C4H8Li2N8O10 (P-1) was studied in r2SCAN+rVV10, where its nearest neighbours (O–H) equals 0.97 Å, its nearest neighbours (O–N) equals 1.25 Å, its nearest neighbours (C–N) equals 1.31 Å, its nearest neighbours (N–N) equals 1.32 Å and its nearest neighbours (Li–O) equals 1.95 Å.